Computed values

amorphous Si3N4 with 4.3 NH2 and 4.3 NH per nm², carrying the product of N-H* + Ru(C6H6)(chd) → N-Ru(C6H6)(chd·H)*, H2 adsorbed, 1.16 nm² of surface per supercell by r²SCAN+rVV10 (remark: one patch of a glass that a learned potential made; the precursor's own reaction is doubtful; the slab has a lower form) => shortest distance from the molecule's H to the surface's N 2.68 Å, net Bader charge of the adsorbed molecule -0.01 e